rhombohedral HfNb₂VC₄ in R3m, #160, -0.5% biaxial strain in the (0001) plane
functional: PBE
strain component in the direction normal to (0001): 0.329 %

orthorhombic RhAl₅ in Amm2, #38, +3% uniaxial strain along [010]
functional: PBEsol
D(E) averaged from about 0.2 eV below to about 0.2 eV above EF: 0.398 states/eV per atom
strain energy Es: 5.738 meV per atom
uniaxial tensile stress (negative in compression): 3.869 GPa

rhombohedral Hf₂Cr₃CN₄ in R3̄m, #166
functional: r2SCAN
volume: 10 Å^3/atom

hexagonal TiNbAlC in P6̄m2, #187, +0.5% biaxial strain in the (0001) plane
functional: PET-MAD-S 1.6 (machine-learned potential)
volume: 14 Å^3/atom